Computed values

Task: estimate the r2SCAN result for monoclinic YWN3 in C2/c.
Answer: formation energy -1.2 eV/atom

Q: What does r2SCAN+rVV10 give for tetragonal KMgAs in P4/nmm?
A: The formation energy is -0.9 eV/atom.

Task: estimate the r2SCAN+rVV10 result for orthorhombic Mn2Pd5Sn in Pbam.
Answer: formation energy -0.5 eV/atom

Q: What does r2SCAN give for monoclinic Sc5SbSe5 in C2/m?
A: The formation energy is -1.8 eV/atom.